- gaseous BrF2, name: bromine difluoride: PBE0-D3(BJ)//ωB97X-D3(BJ) (remark: not checked against measurements) IP_vert 11.94 eV, first adiabatic ionization energy 10.64 eV, VEA 3.51 eV, EA (adiabatic) 4.38 eV, anion vertical detachment energy 4.65 eV
- CdMe2 adsorbed on bare Cu(111), coverage 1.14 per nm², intact: rev-vdW-DF2 (remark: at best metastable, as a reacted form is lower in r2SCAN+rVV10) shortest Cd-Cu bond length between adsorbate and surface 2.86 Å
- initially clean a-InGaZnO<sub>4</sub> after O → 2 Cl exchange at 6.0 O sites per nm², 1.16 nm² cell: r2SCAN+rVV10 (remark: a rebuilt layer, which a real surface needn't reach; one patch of a glass that a learned potential made) pre-modification mean Bader charge, lifted surface Ga bonded to 3 added Cl 1.89 e, ⟨q<sub>Bader</sub>⟩ after modification, lifted surface Ga bonded to 3 added Cl 1.73 e, d<sub>avg</sub> of uncleaved gallium–oxygen back bonds before the surface is modified (surface Ga subsequently raised and coordinated by 3 added Cl) 1.923 Å, mean d(Ga–O) of intact back bonds after modification (lifted surface Ga bearing 3 added Cl) 1.910 Å
- β-Ga2O3 (C2/m) with Nb on 2.5% of the Ga sites (9.5×10²⁰ cm⁻³), periodic array of neutral dopants, site beside 6 O, at the undoped r2SCAN lattice, site symmetry m, no spin-orbit coupling: LAK on r2SCAN geometries (remark: not checked against measurements; one dopant per cell can't show mixed charge states; dopant states pin the Fermi level, so the carrier count is an estimate) n/N<sub>D</sub> 0.48
- hydroxylated α-Al2O3(0001), with 15.3 bridging OH per nm², N atom (in a molecule with no bond to the surface; bonded to 2 H and C; accepting an H bond from O) of intact adsorbed aniline, coverage 0.73 per nm²: r2SCAN+rVV10 length of the N–H bond 1.01 Å, length of the N–C bond 1.40 Å, H···A contact length of the accepted hydrogen bond (D = O) 2.02 Å, vertical position with respect to the top non-H surface atom prior to adsorption 2.8 Å
- an isolated pair of neutral Be and Sc atoms, lowest electronic state found, spin-unrestricted: scalar-relativistic CCSD(T) (remark: unlike r2SCAN's) net number of unpaired electrons at 1.6 Å 1
- SF<sub>6</sub> adsorbate on Si–CH<sub>3</sub>-functionalized α-cristobalite SiO<sub>2</sub>(101) (Si–CH<sub>3</sub>: 4.9 nm⁻²), coverage 0.61 per nm², intact: HSE06-D3//r2SCAN+rVV10 (remark: not checked against measurements) adsorption energy E<sub>ads</sub> (negative = exothermic) -0.20 eV
- non-crystalline In–Ga–Zn oxide with [In]:[Ga]:[Zn] = 4:2:3, In atom (with a share of the trapped electrons; neighbours O at 2.11, 2.18, 2.35, 2.42 and 2.43 Å; nearest metal Ga at 2.90 Å; 1.76 Å from the defect) at an O vacancy (charge 0; the missing O was bonded to 2 In and 1 Ga; nearest metals Ga at 1.6 Å, In at 1.8 Å, In at 1.9 Å, In at 3.1 Å and Ga at 3.3 Å): HSE06 ΔSCF on r2SCAN geometries (remark: not checked against measurements; a learned potential made the glass) core-electron binding energy shift ΔCEBE of In 3d from the In mean in the defect-free film -0.08 eV
- RuCl(CO)<sub>2</sub> on Ru/Si-terminated RuSi(110) (CsCl prototype): rev-vdW-DF2 (remark: this method missed its lab check) formation energy referenced to solid Ru and gas-phase CH<sub>4</sub>, H<sub>2</sub>O, HCl and H<sub>2</sub> 2.04 eV
- silicon, substitutional Mg, charge -2, no free-carrier scattering, 1e20 defects/cm³: r2SCAN + T-matrix and Boltzmann transport (remark: this method missed its lab check on dopants that give free carriers) κ<sub>lat</sub> at 300 K with boundary scattering (L = 20 nm) 13.2 W/(m K), κ<sub>lat</sub> at 300 K with boundary scattering (L = 100 nm) 25.9 W/(m K), κ<sub>lat</sub> at 300 K with boundary scattering (L = 1000 nm) 44.5 W/(m K)
- a free-standing (100) film of 4 cation layers cut from monoclinic (P21/c) HfO2, bare: r2SCAN on r2SCAN+rVV10 geometries (remark: not checked against measurements) E<sub>surf</sub> (mean of both faces) 1.96 J/m2, relative energy ΔE referenced to monoclinic P21/c bulk 831.4 meV per cation, unsigned vacuum potential jump ΔV<sub>vac</sub> between opposite faces 0.00 eV
- Si + Br system (two neutral atoms in free space), lowest electronic state found, head-on collision, by centre-of-mass energy: scalar-relativistic LDA (remark: not checked against measurements) minimum approach distance at an energy of 1 eV 1.643 Å, minimum approach distance at an energy of 3 eV 1.584 Å, minimum approach distance at an energy of 10 eV 1.451 Å, minimum approach distance at an energy of 30 eV 1.255 Å, minimum approach distance at an energy of 100 eV 0.973 Å, minimum approach distance at an energy of 300 eV 0.719 Å
- one Ru atom filling a single Co vacancy 0.1 Å beneath the Co/Si-terminated (100) facet of CoSi: BEEF-vdW on rescaled rev-vdW-DF2 geometries (remark: the same calculation in rev-vdW-DF2 missed its lab check on pure metals; the clean slab may be magnetic) ΔE for host + Ru(s) → host with Ru replacing one Co + Co(s, ferromagnetic) -0.11 eV
- gaseous In(NEtMe)2, name: bis(ethylmethylamido)indium: ωB97M-V//ωB97X-D3(BJ) (remark: not checked against measurements; the ion is at best metastable) first adiabatic ionization energy 6.01 eV
- a-SiC:H with 42 at.% H (modeled as Si<sub>40</sub>C<sub>44</sub>H<sub>60</sub>), reaction Si-Si + HF → Si-F + H-Si of one molecule with one Si-Si bond, at one 2.49 Å bond picked for a low product, with the attacked Si bonded to 1 H, 2 C and 1 Si, and the leaving Si to 3 C and 1 Si at angles of 98°, 107° and 135° to the bond, in the product: r2SCAN+rVV10 (remark: the glass is a bond-switching model) distance between the attacked and leaving Si atoms 3.90 Å, Si–F distance (attacked atom to the molecule's F) 1.63 Å, separation between the incoming molecule's F and the transferred H 2.25 Å, separation between the departing silicon and the hydrogen being transferred 1.46 Å
- cyclo[CH2CH2CHCHCH] adsorbed on Si-terminated TaSi2(10-12): rev-vdW-DF2 Bader net charge Q<sub>ads</sub> -1.31 e, ΔΦ upon adsorption (1 adsorbate per 1.53 nm²) -0.54 eV, highest adsorbate normal-mode frequency (harmonic approximation) 3000 cm^-1
- non-crystalline In–Ga–Zn oxide with [In]:[Ga]:[Zn] = 1:3:2, Ga atom (bonded to 4 O; 3.73 Å from the defect) at interstitial H (charge -1; as H on metal; nearest metals Zn at 1.7 Å, Zn at 2.1 Å, Ga at 2.5 Å, In at 3.2 Å and Zn at 3.4 Å): LAK on r2SCAN geometries (remark: such values missed their lab check; a learned potential made the glass; usually not the lowest form at this charge) C_Q(⁷¹Ga) 19.9 MHz
- non-crystalline In–Ga–Zn oxide with [In]:[Ga]:[Zn] = 2:2:1, In atom (bonded to 5 O at 2.08 to 2.17 Å), defect-free, quenched sample 6: r²SCAN (remark: such values missed their lab check, which had only other elements; a learned potential made the glass) ¹¹⁵In quadrupolar coupling constant C_Q 178 MHz, EFG asymmetry parameter η 0.48
- 4H-silicon carbide, P–vacancy complex (P<sub>Si</sub>–V<sub>Si</sub>), 4H polytype, charge 0, Cs symmetry, atom: the defect's P, with 4 C as neighbours: PBEsol at r2SCAN's lattice (remark: the ground state's spin is unsure) largest wavenumber from the one-atom partial Hessian (rest of the lattice frozen) 525 cm^-1
- an isolated pair of neutral Y and Tl atoms, lowest electronic state found: scalar-relativistic r2SCAN highest occupied orbital eigenvalue ε<sub>H</sub> at 2.4 Å -3.87 eV, highest occupied orbital eigenvalue ε<sub>H</sub> at 2.6 Å -3.91 eV
- the reaction MoO(C6H6)* → Mo(C6H6)* + O* on Mo(321): RPBE//rev-vdW-DF2 (remark: only an estimate, as no saddle converged) activation energy from the adsorbed reactant 0.69 eV
- pristine NiAl(110), surface Ni atom (bonded to 6 Al and 4 Ni, and to O of the adsorbate; 0.2 Å below the adsorbate-free surface's top heavy atom) beside intact adsorbed OH, coverage 1.08 per nm²: r2SCAN ΔSCF on r2SCAN+rVV10 geometries (remark: its lab check passed, but had no case like this) Ni 2p3/2 core-electron binding energy (CEBE) from E<sub>F</sub> on a scale anchored to one measured line 852.27 eV, ΔBE(Ni 2p3/2) vs. the substrate peak -0.60 eV, initial-state contribution to the Ni 2p3/2 core-level shift relative to the substrate peak -0.37 eV, final-state (screening) contribution to the Ni 2p3/2 binding energy shift from the substrate line -0.23 eV
- hydrogen interstitial (H_i) in amorphous Ga-Zn oxide with Ga:Zn = 2:1: DD-PBE0 (remark: a learned potential made the glass; not checked against measurements; leaves out levels buried in the valence band; some of its traps are shallow in r2SCAN, and may ionise in a larger cell) standard deviation over sites of the filled Kohn-Sham defect level (charge -1, as a hydroxyl beside two trapped electrons) 0.50 eV
- Ru(C2H5)Cp(CO)2 adsorbed on Ru(10-15): r2SCAN+rVV10//rev-vdW-DF2 (remark: the same calculation in rev-vdW-DF2 missed its lab check on binding energies) harmonic-oscillator adsorption free energy at 10 Pa, 200 °C -2.58 eV, harmonic-oscillator adsorption free energy at 10 Pa, 300 °C -2.26 eV, harmonic-oscillator adsorption free energy at 10 Pa, 400 °C -1.95 eV